Computed values

Compound; Space group; Case; Theory; Remark; Result
Sc2AlN; C2/c; temperature: 300, mass of: Al, mass: 7.0; Boltzmann equation in r2SCAN, with Al's mass set to 7; "without scattering by electrons; metallic, and in good metals electrons carry most of the heat; the lattice part leaves out scattering by electrons, so may be too high"; "b-axis lattice thermal conductivity at 300 K (BTE, r2SCAN) with the atomic mass of one element changed 11.54 W m⁻¹ K⁻¹; c-axis lattice thermal conductivity at 300 K from the Boltzmann transport equation in r2SCAN with the atomic mass of one element altered 6.90 W m⁻¹ K⁻¹"
Zr4C3O; Cmmm; -; DFT-r2SCAN; -; "shear modulus 163 GPa; Young's modulus E 395 GPa"